{"formula": "clean amorphous HfO2 after addition of HBr at 7.5 nm⁻²", "case": "recoil ejection of HfBr3 from the surface, HfBr3 kicked as a whole normal to and out of the surface, 2 Hf-Br and 1 Hf-O bonds to the surface, Hf lying 1.29 Å below the top atom, 1.19 nm² lateral cell, 0 K", "xc": "r²SCAN", "remark": "not checked against measurements; a learned potential made the glass", "rigid separation energy of neutral HfBr3 from the surface (no atoms relaxed) [eV]": 6.90}